DFT results

Compound; Symmetry; Case; Functional; Computed difference between the minimum direct gap and the fundamental band gap of the freestanding monolayer [eV]; Isolated-layer ionization energy IE (work function if metallic) [eV]; Vacuum level difference across the freestanding monolayer [eV]; Computed band gap increase from bulk to freestanding monolayer [eV]; net magnetic moment per unit area of a freestanding monolayer [μB per nm²]
PbBi2O4; #27; -; optB86b-vdW; 0.00; 4.77; 0.00; 0.16; 0
2H-VSe2; -; -; r2SCAN+rVV10; 0.00; 5.92; 0.00; 0.34; 10.4
Hg6SiAs2S2F6; #156; -; r2SCAN+rVV10; 0.17; 6.00; 0.12; 0.98; 0
BaMgPbAs2; #166; -; rev-vdW-DF2; 0.00; 3.95; 0.00; 0.48; 0
GeS; #186; -; optB86b-vdW; 0.21; 6.36; 0.68; 2.32; 0
Bi2O3; #13; orbitals: Bi O; r2SCAN+D4; 0.07; 4.89; 0.00; 0.92; 0
Mo3(OH)I5; #15; -; DFT-r2SCAN; 0.01; 5.33; 0.00; 0.08; 0
AgGaP2S6; #5; orbitals: Ag Ga P S; r2SCAN+rVV10; 0.18; 6.04; 0.00; 0.42; 0
Tl2Ge5S6; #14; -; vdW-DF3-opt2; 0.12; 4.12; 0.00; 0.39; 0
beta-PbO; #57; -; r2SCAN+rVV10; 0.09; 5.06; 0.00; 0.72; 0
bismuthinite (Bi2S3); Pnma; -; DFT-r2SCAN; 0.09; 6.02; 0.00; 0.00; 0
UO2(SO4); #12; -; r2SCAN+rVV10; 0.00; 8.90; 0.00; 0.22; 0